First-principles data

formula; space group; theory; inverse range of the screening [Å⁻¹]
ZnGaAlO4; Imma; a fit to the RPA's screening (on r²SCAN's bands); 1.48
Lu4Ra3O9; R-3m; a fit to the RPA's screening (on r²SCAN's bands); 1.41
scandium selenite; P6_3/m; a fit to the RPA's screening (on r²SCAN's bands); 1.30
smithsonite (ZnCO3); R-3c; a fit to the RPA's screening (on r²SCAN's bands); 1.52